First-principles data

Q: What does r²SCAN give for HfTi3O8 (space group C222, No. 21)?
A: The average electron effective mass is 0.73 mₑ.

Q: What does PBEsol give for CaZrO3 (space group P4/mbm, No. 127)?
A: The average electron effective mass is 0.54 mₑ.

Task: estimate the optB88-vdW result for Pb2Sn2MgCdS6 (space group C2, No. 5).
Answer: average electron effective mass 0.31 mₑ

Task: estimate the r²SCAN+D3(BJ) result for C3H20N4S10 (space group Fmm2).
Answer: average electron effective mass 1.01 mₑ

Q: What does r²SCAN+D3(BJ) give for C2H8FN4O4P (space group Cc, No. 9) (remark: doubtful)?
A: The average electron effective mass is 3.41 mₑ.

Q: What does LDA give for Ca2HfO4 (space group I4/mmm, No. 139)?
A: The average electron effective mass is 0.49 mₑ.

Q: What does PBEsol give for Cs2HAuCl6 (space group I4/mmm, No. 139)?
A: The average electron effective mass is 1.37 mₑ.

Q: What does vdW-DF give for Li2CaMgBr6 (space group R3, No. 146)?
A: The average electron effective mass is 0.39 mₑ.

Q: What does PBEsol give for InGa4P2As3 (space group Imm2, No. 44)?
A: The average electron effective mass is 0.04 mₑ.

Q: What does LDA give for Sn8TeSe7 (space group Cm, No. 8)?
A: The average electron effective mass is 0.21 mₑ.

Q: What does r²SCAN+D4+SOC give for C2As2O6S2 (space group C2/c, No. 15) (under 6 GPa) (remark: doubtful)?
A: The average electron effective mass is 2.48 mₑ.

Task: estimate the HSE06 result for Cd3HgTe4 (space group Fmm2) (+0.75% uniaxial strain along [110]).
Answer: average electron effective mass 0.07 mₑ